{"formula": "La₂FeO₅", "sg": "Pnma, orthorhombic", "xc": "r²SCAN+U", "lanthanum 5d occupation number per atom": 1.1, "occupied La 5d band centre relative to EF [eV]": -2.34, "lanthanum 4f occupation number per atom": 0.2, "occupied La 4f band centre relative to EF [eV]": -1.32, "iron 3d occupation number per atom": 5.7, "occupied Fe 3d band centre relative to EF [eV]": -5.27}
{"formula": "Sc3Co3Zn8", "sg": "Immm", "xc": "DFT-r2SCAN", "Drude plasma frequency [eV]": 3.28, "√⟨v_F²⟩ [×10⁵ m/s]": 3.54, "resistivity–mean free path product (ρλ) [×10⁻¹⁶ Ω m²]": 18.4, "smallest principal plasma frequency [eV]": 2.77, "maximum plasma frequency [eV]": 3.71, "resistivity × MFP along the best axis [×10⁻¹⁶ Ω m²]": 15.0}
{"formula": "La₄Bi₂O", "sg": "I4/mmm, tetragonal", "xc": "r²SCAN+rVV10", "elastic constant C11 [GPa]": 132, "elastic constant C12 [GPa]": 49.1, "elastic constant C13 [GPa]": 42.8, "elastic constant C33 [GPa]": 78.1, "elastic constant C44 [GPa]": 22.1, "elastic constant C66 [GPa]": 43.6}
{"formula": "C₁₀H₁₀Cl₂N₆O", "sg": "P1̄, triclinic", "xc": "r²SCAN+rVV10", "conduction-band effective mass [m₀]": 9.20}
{"formula": "TiNi", "sg": "Pnma, orthorhombic", "xc": "DFT-r2SCAN", "optical dielectric constant (real part, 633 nm)": 2.7, "ε2 at 633 nm": 21}
{"formula": "La₂MgGaS₅", "sg": "Cmc2₁, orthorhombic", "xc": "DFT-r2SCAN", "electronic density of states at the Fermi level N(EF) [per eV per atom]": 0.20}
{"formula": "Mg8ZnAl2", "sg": "Immm", "xc": "DFT-r2SCAN", "zinc 3d density of states at the Fermi energy per eV per zinc atom": 0.005, "aluminum 3p density of states at the Fermi energy per eV per aluminum atom": 0.53}
{"formula": "Fe₃InSnS₂", "sg": "R3̄m, rhombohedral", "xc": "DFT-r2SCAN", "average interband dielectric loss factor ε″ over the 800–2500 nm band": 28}
{"formula": "C₈H₁₂FN₇O₃", "sg": "P1̄, triclinic", "xc": "r²SCAN+rVV10", "nitrogen 2p occupation number per atom": 3.9, "centroid of the occupied N 2p PDOS (E_VBM = 0) [eV]": -5.39, "fluorine 2p occupation number per atom": 5.2, "centroid of the occupied F 2p PDOS (E_VBM = 0) [eV]": -6.58}
{"formula": "(NH₄)₂Mn₃(P₂O₇)₂·2H₂O", "sg": "P2₁/c, monoclinic", "xc": "r²SCAN+U+rVV10", "elastic constant C11 [GPa]": 91.9, "elastic constant C12 [GPa]": 36.5, "elastic constant C13 [GPa]": 53.7, "elastic constant C22 [GPa]": 78.9, "elastic constant C23 [GPa]": 40.4, "elastic constant C33 [GPa]": 89.5}
{"formula": "SbAs₃", "sg": "Pmmn, orthorhombic", "xc": "DFT-r2SCAN", "antimony 5s density of states at the Fermi energy per eV per antimony atom": 0.011, "antimony 5p density of states at the Fermi energy per eV per antimony atom": 0.059, "arsenic 4s density of states at the Fermi energy per eV per arsenic atom": 0.013, "arsenic 4p density of states at the Fermi energy per eV per arsenic atom": 0.053}
{"formula": "Na5NbO5", "sg": "C2/c", "xc": "r²SCAN shifted to the HSE06 gap", "n(0)": 1.72, "ε∞": 2.96, "index of refraction at 589 nm": 1.76, "Δn(λ → ∞)": 0.054, "birefringence value (Δn) at λ = 589 nm": 0.066, "Abbe value": 29}